Simulation summary

Task: estimate the HSE06 on r2SCAN geometries result for an O atom (neighbours Ga at 1.85 Å (which has 4 O), Zn at 2.04 Å (5 O), In at 2.22 Å (5 O), Zn at 2.37 Å (5 O); 3.62 Å from the defect) at an O vacancy holding one H (charge -1; as H on metal; the missing O was bonded to 3 In and 1 Zn; nearest metals Zn at 1.7 Å, In at 2.0 Å, In at 2.3 Å, In at 2.3 Å and Zn at 3.0 Å) in amorphous-phase InGaZnO$_4$ (remark: such values missed their lab check; a learned potential made the glass; it may ionize in a larger cell; metals trap two of the electrons, and in HSE06 such forms are almost never as stable as charge +1).
Answer: ¹⁷O QCC (C_Q) 3.57 MHz and quadrupolar asymmetry 0.85